[PBE+D3(BJ)] GaAlAs2 (space group P3m1), -2.4% biaxial strain in the (0001) plane: minimum optical phonon frequency ω_min at the Γ point (imaginary modes negative) = 58.07 cm⁻¹